DFT-HSE06 run on Mo4IrRhCo2 [P4/mmm], 1 + 1 superlattice finished: volume = 13 Å³ per atom
HSE06+BSE run on rhombohedral CdTiO3 [#161] finished: refractive index at 589 nm with excitons = 2.495